Simulation summary

Formula; Case; Method; Remark; Result
Hf on Si's site near the interface of Hf0.5Zr0.5O2/SiO2 on Si(001); 1.5 Å into the amorphous SiO2 from interface 2, the first interface of SiO2 with Hf0.5Zr0.5O2, at a site bonded to 4 O, Fermi level at the VBM of Si, against hcp Hf and Si; HSE06; "one site in one model; a hybrid's energy for a metal is a doubtful reference; not checked against measurements"; ΔEf, charge state 0 -0.97 eV
O on S's site near the interface of amorphous HfO2 on monolayer MoS2; 2.1 Å into the monolayer MoS2 from interface 1, at a site bonded to 3 Mo, Fermi level at the VBM of monolayer MoS2, against O2 molecules and orthorhombic S8; r²SCAN+rVV10; "one site in one model; not checked against measurements"; ΔEf, charge state 0 -1.20 eV
atomic Si on Ir(100); -; rev-vdW-DF2; this method missed its lab check; reaction energy of formation from gaseous SiH4 and gaseous H2 -2.47 eV
near-interfacial H_i defect in the a-Al2O3/single-layer MoS2 heterostructure; 1.0 Å into the amorphous Al2O3 from interface 1, bonded to 1 O at charge +1, bonded to 1 S at charge -1, Fermi level at the VBM of monolayer MoS2, against H2 molecules; r²SCAN+rVV10; "one site in one model; not converged with the cell's size; not checked against measurements"; ΔEf, charge state +1 -1.75 eV
fluorine substituting for oxygen in amorphous indium gallium oxide with In:Ga = 3:1; at an O site originally bonded to Ga at 1.95 Å, In at 2.14 Å, In at 2.26 Å, In at 2.45 Å, Fermi level at the conduction band minimum, against ½F2 and ½O2; HSE06; "a learned potential made the glass; not checked against measurements; one site in one model; includes a lasting rearrangement of the glass"; ΔEf (charge +1) -1.27 eV
CHCHCC adsorbed on Rh(100); -; rev-vdW-DF2; this method missed its lab check; reaction energy of formation from gaseous CH4 and gaseous H2 3.88 eV
amorphous InGaZnO4 containing an H_i defect; mean over 4 sites with 2 In around the hydroxyl's O, Fermi level at the conduction band minimum, against ½H2; HSE06; "a learned potential made the glass; not checked against measurements"; ΔEf (charge +1) -0.89 eV
NH2NH adsorbed on Ru(0001) precovered with 1.3 cod per nm²; 1.59 nm² cell, cod: 1,5-cyclooctadiene; RPBE//rev-vdW-DF2; the same calculation in rev-vdW-DF2 missed its lab check on clean surfaces; reaction energy of formation from gaseous NH3 and gaseous H2 1.46 eV
interstitial H near the interface of Al2SiO5 on GaN(0001); 1.8 Å into the amorphous Al2SiO5 from interface 1, the Ga face, (0001), of GaN against Al2SiO5, bonded to 1 O at charge +1, bonded to 1 Si at charge -1, Fermi level at the VBM of GaN, against H2 molecules; r2SCAN; "one site in one model; the H stays a proton, with its electrons on the stack's own atoms; not checked against measurements"; ΔEf, charge state 0 1.94 eV
interstitial F in amorphous In-Zn oxide (In:Zn = 1:2); at a site where it rests at charge -1 as a fluoride ion, with F bonded to In at 2.21 Å, In at 2.23 Å, Zn at 2.33 Å, Fermi level at the conduction band minimum, against ½F2; HISS; "a learned potential made the glass; not checked against measurements; one site in one model"; ΔEf (charge -1) -3.68 eV
H interstitial in amorphous Sn-Zn-O (Sn:Zn = 1:2); mean over sites, Fermi level at the conduction band minimum, against ½H2; HSE06; "a learned potential made the glass; not checked against measurements; some of its traps are shallow in r2SCAN, and may ionise in a larger cell"; "ΔEf (charge -1) 0.34 eV; ΔEf for q = -1, considering only hydridic H for q = -1 1.02 eV"
NiN adsorbate on NiAl(100), Al-terminated; -; RPBE//rev-vdW-DF2; the same calculation in rev-vdW-DF2 missed its lab check; E_form (ref. Ni(s), NH3(g), H2(g)) 0.30 eV
Hf(NH2)(HF)F3 adsorbate on the Hf/N-terminated HfN(100) facet; -; optB88-vdW//rev-vdW-DF2; "the same calculation in rev-vdW-DF2 missed its lab check; some starts fell apart, so it may be short-lived"; formation energy referenced to solid Hf and gas-phase HF, NH3 and H2 -9.99 eV
interstitial H near the interface of pseudomorphic Ge on Si(001); 0.0 Å into the Si from interface 1, bonded to 1 Ge + 1 Si at charge +1, bonded to 1 Si at charge -1, Fermi level at the VBM of Ge, against H2 molecules; r2SCAN; "one site in one model; not checked against measurements"; "ΔEf, charge state +1 1.93 eV; ΔEf, charge state 0 1.91 eV; ΔEf, charge state -1 1.38 eV"
CH3C(CH3)N on θ-CuAl2(101), Al/Cu termination; -; rev-vdW-DF2; this method missed its lab check; formation energy w.r.t. CH4(g) + NH3(g) + H2(g) 1.87 eV
O-vacancy defect near the interface of an amorphous La2O3 film on amorphous HfO2; 0.4 Å into the amorphous HfO2 from interface 2, at a site bonded to 3 Hf + 1 La, Fermi level at the VBM of amorphous La2O3, against O2 molecules; HISS; "one site in one model; not checked against measurements"; "ΔEf, charge state 0 6.80 eV; ΔEf, charge state -1 11.56 eV"